Q: What does LAK on r2SCAN geometries give for a Ga atom (neighbours O at 1.82, 1.84, 1.84 and 1.86 Å; nearest metal Zn at 3.19 Å; 4.67 Å from the defect) at an O vacancy (charge +1; the missing O was bonded to 2 Ga and 1 Zn; nearest metals Ga at 1.9 Å, Zn at 2.0 Å, Ga at 2.2 Å, Ga at 3.2 Å and Ga at 3.5 Å) in gallium zinc oxide (amorphous, 2 Ga per 1 Zn) (remark: a learned potential made the glass; this form is never the stable one in HSE06)?
A: The s contribution to the local spin moment in the PAW sphere is 0.002 electrons, the on-site p spin magnetisation within the PAW radius is 0.002 electrons and the d contribution to the atomic spin moment inside the PAW sphere is 0.001 electrons.

Task: estimate the HSE06 on r2SCAN geometries result for a Ga atom (neighbours O at 1.81, 1.85 and 1.94 Å; nearest metal Zn at 2.99 Å; 1.82 Å from the defect) with the most spin in its sphere at an O vacancy (charge +1; the missing O was bonded to 1 In, 1 Ga and 2 Zn; nearest metals Ga at 1.8 Å, Zn at 2.1 Å, Zn at 2.5 Å, In at 2.6 Å and Ga at 3.5 Å) in amorphous InGaZnO4 (cooled at 3 K/ps) (remark: a learned potential made the glass; it may ionize in a larger cell; this form is never the stable one in HSE06).
Answer: s contribution to the local spin moment in the PAW sphere 0.075 electrons, on-site p spin magnetisation within the PAW radius 0.081 electrons and d contribution to the atomic spin moment inside the PAW sphere 0.013 electrons

Task: estimate the r²SCAN result for an O atom (neighbours Ga at 1.87 Å (which has 5 O), In at 2.09 Å (6 O), In at 2.19 Å (4 O), In at 2.40 Å (6 O); 3.54 Å from the defect) at an O vacancy (charge +1; the missing O was bonded to 2 In and 1 Ga; nearest metals In at 2.0 Å, In at 3.0 Å, Ga at 3.1 Å, Ga at 3.2 Å and Ga at 3.3 Å) in indium gallium oxide (amorphous, 1 In per 1 Ga) (remark: a learned potential made the glass; this form is never the stable one in HSE06).
Answer: s contribution to the local spin moment in the PAW sphere 0.008 electrons and on-site p spin magnetisation within the PAW radius 0.059 electrons

Task: estimate the LAK on r2SCAN geometries result for a Zn atom (neighbours O at 1.87, 1.94 and 1.95 Å; nearest metal Ga at 2.74 Å; 2.77 Å from the defect) at interstitial H (charge 0; as a hydroxyl; nearest metals Ga at 2.4 Å, Zn at 2.5 Å, Ga at 2.6 Å, Zn at 2.7 Å and Zn at 2.8 Å) in gallium zinc oxide (amorphous, 1 Ga per 2 Zn) (remark: a learned potential made the glass; this form is never the stable one in HSE06).
Answer: s contribution to the local spin moment in the PAW sphere 0.015 electrons, on-site p spin magnetisation within the PAW radius 0.027 electrons and d contribution to the atomic spin moment inside the PAW sphere 0.019 electrons

Q: What does r²SCAN give for an In atom (neighbours O at 2.04, 2.17, 2.25 and 2.40 Å; nearest metal Zn at 3.09 Å; 1.6 Å from the defect) with the most spin in its sphere at an O vacancy (charge +1; the missing O was bonded to 2 In and 1 Ga; nearest metals In at 1.6 Å, In at 2.3 Å, Ga at 2.8 Å, Zn at 3.3 Å and Ga at 3.4 Å) in In-Ga-Zn oxide (amorphous, 1:3:2 metal atomic ratio) (remark: a learned potential made the glass; this form is never the stable one in HSE06)?
A: The s contribution to the local spin moment in the PAW sphere is 0.141 electrons, the on-site p spin magnetisation within the PAW radius is 0.093 electrons and the d contribution to the atomic spin moment inside the PAW sphere is 0.002 electrons.

Q: What does r²SCAN give for an O atom (neighbours Ga at 1.82 Å (which has 4 O), Zn at 2.02 Å (4 O), In at 2.12 Å (5 O); 2.85 Å from the defect) at an O vacancy (charge +1; the missing O was bonded to 1 In, 1 Ga and 2 Zn; nearest metals Zn at 2.1 Å, Zn at 2.1 Å, In at 2.5 Å, Ga at 2.9 Å and Ga at 3.2 Å) in amorphous In-Ga-Zn oxide (In:Ga:Zn = 3:1:2) (remark: a learned potential made the glass; it may ionize in a larger cell; this form is never the stable one in HSE06)?
A: The s contribution to the local spin moment in the PAW sphere is 0.004 electrons and the on-site p spin magnetisation within the PAW radius is 0.019 electrons.

Q: What does LAK on r2SCAN geometries give for a Zn atom (neighbours O at 1.91, 1.93, 2.02 and 2.32 Å; nearest metal Zn at 3.11 Å; 4.58 Å from the defect) at an O vacancy (charge +1; the missing O was bonded to 2 Ga and 1 Zn; nearest metals Ga at 1.6 Å, Ga at 2.0 Å, Zn at 2.3 Å, Zn at 3.5 Å and Ga at 3.6 Å) in amorphous In-Ga-Zn oxide (In:Ga:Zn = 1:1:2) (remark: a learned potential made the glass; this form is never the stable one in HSE06)?
A: The s contribution to the local spin moment in the PAW sphere is 0.002 electrons, the on-site p spin magnetisation within the PAW radius is 0.003 electrons and the d contribution to the atomic spin moment inside the PAW sphere is 0.002 electrons.

Q: What does LAK on r2SCAN geometries give for an In atom (neighbours O at 2.09, 2.15, 2.55 and 2.64 Å; nearest metal In at 3.14 Å; 2.6 Å from the defect) with the most spin in its sphere at an O vacancy holding one H (charge 0; as H on metal; the missing O was bonded to 1 In and 2 Zn; nearest metals Zn at 1.8 Å, Zn at 1.8 Å, In at 2.6 Å, Ga at 3.3 Å and Ga at 3.7 Å) in In-Ga-Zn oxide (amorphous, 1:2:1 metal atomic ratio) (remark: a learned potential made the glass; this form is never the stable one in HSE06)?
A: The s contribution to the local spin moment in the PAW sphere is 0.260 electrons, the on-site p spin magnetisation within the PAW radius is 0.074 electrons and the d contribution to the atomic spin moment inside the PAW sphere is -0.006 electrons.

Task: estimate the LAK on r2SCAN geometries result for a Ga atom (neighbours O at 1.86, 1.88 and 1.94 Å; nearest metal Zn at 2.77 Å; 3.88 Å from the defect) with the most spin in its sphere at an O vacancy holding one H (charge 0; as H on metal; the missing O was bonded to 1 Ga and 3 Zn; nearest metals Zn at 2.0 Å, Zn at 2.0 Å, Ga at 2.0 Å, Zn at 2.1 Å and Zn at 3.6 Å) in gallium zinc oxide (amorphous, 1 Ga per 1 Zn) (remark: a learned potential made the glass; this form is never the stable one in HSE06).
Answer: s contribution to the local spin moment in the PAW sphere 0.102 electrons, on-site p spin magnetisation within the PAW radius 0.090 electrons and d contribution to the atomic spin moment inside the PAW sphere 0.014 electrons

Task: estimate the LAK on r2SCAN geometries result for an In atom (neighbours O at 2.09, 2.11, 2.13 and 2.36 Å; nearest metal Ga at 3.09 Å; 1.88 Å from the defect) at an O vacancy (charge +1; the missing O was bonded to 1 In and 2 Ga; nearest metals Ga at 1.8 Å, In at 1.9 Å, Ga at 2.8 Å, Ga at 3.2 Å and Ga at 3.6 Å) in amorphous In-Ga-Zn oxide (In:Ga:Zn = 2:3:1) (remark: a learned potential made the glass; this form is never the stable one in HSE06).
Answer: s contribution to the local spin moment in the PAW sphere 0.068 electrons, on-site p spin magnetisation within the PAW radius 0.063 electrons and d contribution to the atomic spin moment inside the PAW sphere 0.005 electrons

Task: estimate the r²SCAN result for an O atom (neighbours Ga at 1.88 Å (which has 5 O), Zn at 2.06 Å (4 O), Zn at 2.07 Å (4 O), In at 2.21 Å (6 O); H at 2.21 Å; 2.21 Å from the defect) at interstitial H (charge 0; as H on metal; nearest metals Zn at 1.8 Å, Zn at 1.9 Å, In at 2.0 Å, Zn at 2.4 Å and Ga at 3.2 Å) in amorphous In-Ga-Zn oxide (In:Ga:Zn = 2:1:1) (remark: a learned potential made the glass; this form is never the stable one in HSE06).
Answer: s contribution to the local spin moment in the PAW sphere 0.006 electrons and on-site p spin magnetisation within the PAW radius 0.093 electrons

Task: estimate the HSE06 on r2SCAN geometries result for an In atom (neighbours O at 2.11, 2.11, 2.12, 2.20 and 2.24 Å; nearest metal Zn at 3.10 Å; 8.13 Å from the defect) at an O vacancy (charge +1; the missing O was bonded to 1 In and 2 Zn; nearest metals In at 2.0 Å, Zn at 2.5 Å, Zn at 2.9 Å, Zn at 2.9 Å and Zn at 3.0 Å) in amorphous In-Ga-Zn oxide (In:Ga:Zn = 1:3:6) (remark: a learned potential made the glass; it may ionize in a larger cell; this form is never the stable one in HSE06).
Answer: s contribution to the local spin moment in the PAW sphere 0.001 electrons, on-site p spin magnetisation within the PAW radius 0.000 electrons and d contribution to the atomic spin moment inside the PAW sphere 0.000 electrons

Task: estimate the r²SCAN result for an O atom (neighbours Ga at 1.80 Å (which has 3 O), Zn at 2.08 Å (5 O), Zn at 2.13 Å (4 O); 2.07 Å from the defect) at an O vacancy (charge +1; the missing O was bonded to 1 In, 1 Ga and 2 Zn; nearest metals Ga at 1.6 Å, In at 2.1 Å, Zn at 2.2 Å, Zn at 2.9 Å and Zn at 2.9 Å) in In-Ga-Zn oxide (amorphous, 5:1:6 metal atomic ratio) (remark: a learned potential made the glass; it may ionize in a larger cell; this form is never the stable one in HSE06).
Answer: s contribution to the local spin moment in the PAW sphere 0.005 electrons and on-site p spin magnetisation within the PAW radius 0.081 electrons

Task: estimate the r²SCAN result for an O atom (neighbours Ga at 1.88 Å (which has 4 O), Ga at 1.89 Å (3 O), Ga at 1.92 Å (4 O); 2.89 Å from the defect) at an O vacancy (charge +1; the missing O was bonded to 3 Ga; nearest metals Ga at 1.8 Å, Ga at 1.8 Å, Ga at 1.9 Å, Ga at 3.4 Å and Ga at 3.5 Å) in am-Ga2O3 (remark: a learned potential made the glass; this form is never the stable one in HSE06).
Answer: s contribution to the local spin moment in the PAW sphere 0.007 electrons and on-site p spin magnetisation within the PAW radius 0.062 electrons

Task: estimate the LAK on r2SCAN geometries result for a Ga atom (neighbours O at 1.81, 1.84 and 1.86 Å; nearest metal Ga at 2.84 Å; 1.73 Å from the defect) with the most spin in its sphere at an O vacancy (charge +1; the missing O was bonded to 3 Ga; nearest metals Ga at 1.7 Å, Ga at 1.7 Å, Ga at 1.9 Å, Ga at 3.2 Å and Zn at 3.3 Å) in amorphous Ga-Zn oxide (Ga:Zn = 5:1) (remark: a learned potential made the glass; this form is never the stable one in HSE06).
Answer: s contribution to the local spin moment in the PAW sphere 0.090 electrons, on-site p spin magnetisation within the PAW radius 0.098 electrons and d contribution to the atomic spin moment inside the PAW sphere 0.008 electrons

Task: estimate the r²SCAN result for an O atom (neighbours Ga at 1.93 Å (which has 5 O), In at 2.27 Å (5 O), In at 2.28 Å (7 O), In at 2.34 Å (6 O); H at 1.87 Å; 1.87 Å from the defect) at interstitial H (charge 0; as H on metal; nearest metals In at 2.1 Å, Ga at 2.7 Å, In at 2.8 Å, In at 3.2 Å and Ga at 3.2 Å) in indium gallium oxide (amorphous, 2 In per 1 Ga) (remark: a learned potential made the glass; the structure isn't a minimum in HSE06; this form is never the stable one in HSE06).
Answer: s contribution to the local spin moment in the PAW sphere 0.012 electrons and on-site p spin magnetisation within the PAW radius 0.210 electrons

Task: estimate the LAK on r2SCAN geometries result for an In atom (neighbours O at 2.04, 2.07, 2.07 and 2.08 Å; nearest metal Ga at 3.34 Å; 4.24 Å from the defect) at an O vacancy holding one H (charge 0; as H on metal; the missing O was bonded to 3 In; nearest metals In at 2.0 Å, In at 2.3 Å, In at 2.5 Å, In at 3.0 Å and In at 3.5 Å) in In-Ga-Zn oxide (amorphous, 3:2:1 metal atomic ratio) (remark: a learned potential made the glass; it may ionize in a larger cell; this form is never the stable one in HSE06).
Answer: s contribution to the local spin moment in the PAW sphere 0.002 electrons, on-site p spin magnetisation within the PAW radius 0.000 electrons and d contribution to the atomic spin moment inside the PAW sphere 0.000 electrons

Task: estimate the LAK on r2SCAN geometries result for an In atom (neighbours O at 2.21, 2.27, 2.27, 2.29, 2.30, 2.33 and 2.34 Å; nearest metal Zn at 2.93 Å; 4.65 Å from the defect) at an O vacancy (charge +1; the missing O was bonded to 1 In and 3 Zn; nearest metals In at 1.7 Å, Zn at 2.2 Å, Zn at 2.4 Å, Zn at 2.9 Å and Zn at 3.3 Å) in indium zinc oxide (amorphous, 1 In per 1 Zn) (remark: a learned potential made the glass; it may ionize in a larger cell; this form is never the stable one in HSE06).
Answer: s contribution to the local spin moment in the PAW sphere 0.002 electrons, on-site p spin magnetisation within the PAW radius 0.000 electrons and d contribution to the atomic spin moment inside the PAW sphere 0.000 electrons